First-principles data

## LuHO (space group P4/nmm, no. 129)
r2SCAN meta-GGA results
mean atomic volume: 10.0 Å^3/atom

## Si5B2Se (space group I-42m, no. 121)
DFT (PBE) results
heat of formation: 0.04 eV per atom

## SrCu5Sb3 (strontium copper antimonide) (space group Cmcm, no. 63)
r2SCAN meta-GGA results
mean atomic volume: 19.7 Å^3/atom

## ZrGeO4 (space group I41/amd, no. 141)
DFT (PBE) results
ρ: 5.22 g/cm^3
decomposition energy (negative if stable): 2 meV atom⁻¹
cohesion energy: 6.25 eV per atom